Calculated properties

Au/Cu(110) (single adatom, 3% biaxial tensile strain) / r²SCAN+rVV10 / nearest-neighbour distance to Cu at the preferred adsorption site 2.49 angstrom / h_ad at the global-minimum site (zero at the clean surface's outermost atom) 1.29 angstrom / Bader charge at the most stable site -0.43 e / Hirshfeld spin moment (absolute value) of the adsorbed atom at its global-minimum adsorption site 0.00 Bohr magnetons